Computed values

According to hybrid DFT (HSE06), monoclinic ZnCu2SiTe3S (space group Cm) has an electronic contribution to the dielectric constant of 8.45, an optical index n of 2.91, a birefringence Δn of 0.144, a below-gap reflectance of 0.238 and an electronic contribution to the polarizability of 32.9 Å³ per formula unit. At the r2SCAN and r2SCAN+rVV10 level, ThNBr (space group P4/nmm) shows an electronic contribution to the dielectric constant of 5.80, an ionic dielectric constant ε_ion of 14.1, an optical index n of 2.41, a birefringence Δn of 0.172, a below-gap reflectance of 0.171 and an electronic contribution to the polarizability of 9.33 Å³ per formula unit. According to DFT (r2SCAN), cubic Mg4P6N12Se (space group I-43m) has an electronic contribution to the dielectric constant of 3.75, an ionic dielectric constant ε_ion of 3.74, an optical index n of 1.94, a birefringence Δn of 0.000, a below-gap reflectance of 0.102 and an electronic contribution to the polarizability of 33.0 Å³ per formula unit. At the DFT (r2SCAN) level, Ru2Si3 (space group Pbcn) shows an electronic contribution to the dielectric constant of 18.7, an ionic dielectric constant ε_ion of 43.1, an optical index n of 4.32, a birefringence Δn of 0.225, a below-gap reflectance of 0.390 and an electronic contribution to the polarizability of 14.0 Å³ per formula unit.